According to HISS, a C vacancy with added 3 H near the interface of nitrided SiO2 on the polar faces of 4H-SiC (3.8 Å into the 4H-SiC from interface 1, the Si face, (0001), of 4H-SiC against nitrided SiO2) (remark: one site in one model; not checked against measurements) has a total binding energy with respect to 3 isolated H atoms (positive = stable), with the charge state held at +2 of 5.09 eV, a total binding energy with respect to 3 isolated H atoms (positive = stable), with the charge state held at +1 of 7.67 eV, a total binding energy with respect to 3 isolated H atoms (positive = stable), with the charge state held at 0 of 7.21 eV, a total binding energy with respect to 3 isolated H atoms (positive = stable), with the charge state held at -1 of 7.29 eV, a binding energy (positive if bound) relative to 3 free H atoms (Fermi level at the VBM of 4H-SiC) of 6.52 eV and a binding energy (positive if bound) relative to 3 free H atoms (Fermi level at mid-gap of 4H-SiC) of 7.67 eV.